Simulation summary

## IrNi$_2$ [P$\bar{6}$m2, hexagonal]
DFT-PBEsol results
lowest optical phonon frequency at Γ (imaginary shown as negative): 58.74 1/cm